DFT results

tetragonal AgCu2AsTe4 [I-42m] was studied in r²SCAN+rVV10, where its mass density equals 6.18 g/cm³, its signed distance to the hull of all other phases (positive above) equals 30 meV per atom, its cohesive energy (E_coh) equals 3.09 eV per atom and its DOS at EF equals 0.15 per eV per atom. hexagonal perovskite Ba5Ta4O15 was studied in r2SCAN, where its mass density equals 7.94 g/cm³, its signed distance to the hull of all other phases (positive above) equals -41 meV per atom and its cohesive energy (E_coh) equals 6.84 eV per atom. A15 niobium (treated as non-magnetic) was studied in r2SCAN, where its mass density equals 8.34 g/cm³, its cohesive energy (E_coh) equals 6.33 eV per atom and its DOS at EF equals 1.29 per eV per atom. Experiment gives Nb (bcc, Im-3m) a cohesive energy of 721.3 kJ/mol (heat of sublimation). Experiment gives Nb (cubic, Im-3m) a density of 8.55 g/cm³. Within r2SCAN, hexagonal CaZnPb [P63/mmc] is found to have a mass density of 6.62 g/cm³, a signed distance to the hull of all other phases (positive above) of 46 meV per atom, a cohesive energy (E_coh) of 2.57 eV per atom and a DOS at EF of 0.07 per eV per atom.